With PET-OMat-S (machine-learned potential), we obtain for an AlInAsSb(110) slab (P222_1, No. 17) (4.4 Å film) a surface energy of 0.36 J/m2.
Calculations on a neutral C antisite on the Si site in TiSiC2 (P3m1, No. 156) (36-atom cell, from the pure elements) with RPBE (remark: doubtful: it includes the strain energy of another functional's geometry) yield a formation energy of 4.15 eV.
Calculations on a MnSbS2Br(010) slab (C2/m, No. 12) (3.8 Å film) with GGA-PBE (remark: doubtful: it includes the strain energy of another functional's geometry) yield a surface energy of 0.17 J/m2.
Calculations on Mg2SnBr6 (C2/m) with HSE06@PBE yield a computed band gap of 3.50 eV.
With HSE06 hybrid DFT, we obtain for an As-on-Se substitution (site 2 of 4) in KRbSe3 (P1, No. 1) (1 in 18) a computed widest gap near the Fermi level of 0.849 eV, a computed gap between filled and empty levels of 0.819 eV, a net spin moment of the cell of 1 μB and a largest spin moment on one atom of 0.257 μB.
With GGA-PBE, we obtain for the (010) surface of InGaAl2N4 (Cm) (6.5 Å film) an electron affinity of 4.04 eV.
Calculations on GaInAs2 (P3m1, No. 156) with GGA-PBE yield a lattice constant a of 4.213 Å and a lattice constant c of 6.956 Å.
Calculations on Sb substituting for Ge in Ca4GeN4 (P21/c) (1 in 4) with r2SCAN meta-GGA (remark: doubtful: it includes the strain energy of another functional's geometry) yield a substitution energy of 2.38 eV.